Simulation summary

Zr2NiRuBi2 [I-42d] by DFT-r2SCAN → frequency of the highest polar LO mode 240 cm-1
NaCuF3 [P21/c] by r2SCAN and HSE06 → frequency of the highest polar LO mode 585 cm-1
K4GeO4 [P-1] by DFT-r2SCAN → frequency of the highest polar LO mode 733 cm-1
Sr2MnMoN4 [Pmmn] by r2SCAN and HSE06 → frequency of the highest polar LO mode 894 cm-1
magnesioferrite (MgFe<sub>2</sub>O<sub>4</sub>) by r2SCAN+U and HSE06 → frequency of the highest polar LO mode 676 cm-1
tetragonal Lu<sub>2</sub>Ge<sub>2</sub>O<sub>7</sub> [P4<sub>1</sub>2<sub>1</sub>2] by DFT-r2SCAN → frequency of the highest polar LO mode 912 cm-1
minyulite (KAl<sub>2</sub>(PO<sub>4</sub>)<sub>2</sub>(OH)·4H<sub>2</sub>O) by r2SCAN and r2SCAN+rVV10 → frequency of the highest polar LO mode 3802 cm-1
monoclinic La<sub>2</sub>NiMnO<sub>6</sub> [P2<sub>1</sub>/c] by r2SCAN+U and HSE06 → frequency of the highest polar LO mode 685 cm-1